First-principles data

compound & space group & theory & result \\
\hline
NpScAg$_2$O$_6$ & P2$_1$/c & r2SCAN & average net Bader charge per Ag atom 0.74 e; average net Bader charge per Sc atom 2.14 e; average net Bader charge per Np atom 2.91 e; average net Bader charge per O atom -1.09 e \\
Ba2Ag2Br & R-3m & r2SCAN+rVV10 & average net Bader charge per Ba atom 1.27 e; average net Bader charge per Ag atom -0.81 e; average net Bader charge per Br atom -0.93 e \\
RbK3Mo2O8 & P-3m1 & r2SCAN & average net Bader charge per Rb atom 0.87 e; average net Bader charge per K atom 0.89 e; average net Bader charge per Mo atom 2.67 e; average net Bader charge per O atom -1.11 e \\
Al$_2$Pd$_4$Ca$_3$ & C2/m & r2SCAN & average net Bader charge per Ca atom 1.39 e; average net Bader charge per Pd atom -1.68 e; average net Bader charge per Al atom 1.28 e \\
Au$_3$LaTe$_3$ & R-3 & r2SCAN+rVV10 & average net Bader charge per La atom 1.71 e; average net Bader charge per Au atom -0.34 e; average net Bader charge per Te atom -0.23 e \\
PdYAs$_2$ & P4/nmm & r2SCAN & average net Bader charge per Y atom 1.75 e; average net Bader charge per Pd atom -0.31 e; average net Bader charge per As atom -0.72 e \\
NpLaCaO$_6$ & P-31c & r2SCAN & average net Bader charge per Ca atom 1.59 e; average net Bader charge per La atom 2.26 e; average net Bader charge per Np atom 2.91 e; average net Bader charge per O atom -1.13 e \\
Ni$_6$Ca$_3$Ge$_2$ & Im-3m & r2SCAN & average net Bader charge per Ca atom 1.26 e; average net Bader charge per Ni atom -0.44 e; average net Bader charge per Ge atom -0.48 e \\
Ga$_3$Zn$_6$Ag$_2$ & P-1 & r2SCAN & average net Bader charge per Ag atom -0.30 e; average net Bader charge per Zn atom 0.11 e; average net Bader charge per Ga atom -0.01 e \\
Ag2MnSiSe4 & Pmn21 & r2SCAN+rVV10 & average net Bader charge per Ag atom 0.34 e; average net Bader charge per Mn atom 1.14 e; average net Bader charge per Si atom 2.21 e; average net Bader charge per Se atom -1.01 e \\
Ir$_3$NiCa$_2$ & R-3m & r2SCAN & average net Bader charge per Ca atom 1.35 e; average net Bader charge per Ni atom -0.12 e; average net Bader charge per Ir atom -0.86 e \\
AgSrSbS$_3$ & P2$_1$/m & r2SCAN & average net Bader charge per Ag atom 0.29 e; average net Bader charge per Sr atom 1.55 e; average net Bader charge per Sb atom 1.29 e; average net Bader charge per S atom -1.04 e \\